Computed values

HSE12s+SOC run on IrPt4Al5 [P4/m, #83] (remark: doubtful) finished: density of states within about 0.2 eV of the Fermi level = 0.260 states/eV per atom
DFT-HSE06 run on Pb2ZnSnTe4 [R3m, #160] finished: density of states within about 0.2 eV of the Fermi level = 0.053 states/eV per atom
PBEsol+SOC run on Na2Fe2OTe2 [I4/mmm] finished: density of states within about 0.2 eV of the Fermi level = 0.555 states/eV per atom, largest spin moment on one atom = 3.371 μB, largest orbital moment on one atom, in size = 0.079 μB
PBEsol+D3(BJ) run on Cu2In [C2/c, #15], (010)-plane biaxial strain: +2.4%, cell clamped out of plane finished: density of states within about 0.2 eV of the Fermi level = 0.292 states/eV per atom
DFT-HSE06 run on Ni2Si3 [P63/mmc, #194] finished: density of states within about 0.2 eV of the Fermi level = 0.218 states/eV per atom
SG4 run on Ta4FeCo [I422] finished: density of states within about 0.2 eV of the Fermi level = 1.002 states/eV per atom
DFT-r2SCAN run on RuRhGa2 [P4/mmm, #123] finished: density of states within about 0.2 eV of the Fermi level = 0.296 states/eV per atom, mean Fermi velocity = 7.191 10⁵ m/s, Drude plasma energy (mean over directions) = 5.818 eV, Drude plasma energy (in the basal plane) = 5.885 eV, Drude plasma energy (along c) = 5.681 eV, resistivity times mean free path, ρλ (mean over directions) = 11.85 10⁻¹⁶ Ω m²
HISS+SOC run on PbSiC [Cm, #8] finished: density of states within about 0.2 eV of the Fermi level = 0.248 states/eV per atom
DFT-r2SCAN run on Ti2InS [R3m, #160] finished: density of states within about 0.2 eV of the Fermi level = 0.796 states/eV per atom, mean Fermi velocity = 2.610 10⁵ m/s
HSE03 run on Ru2PtAl3 [Cmmm] finished: density of states within about 0.2 eV of the Fermi level = 0.163 states/eV per atom
r2SCAN+SOC run on L12 TaRh3 finished: density of states within about 0.2 eV of the Fermi level = 0.492 states/eV per atom, mean Fermi velocity = 5.525 10⁵ m/s
DFT (LDA) run on SrCu4Sb2 [R-3m, #166] finished: density of states within about 0.2 eV of the Fermi level = 0.307 states/eV per atom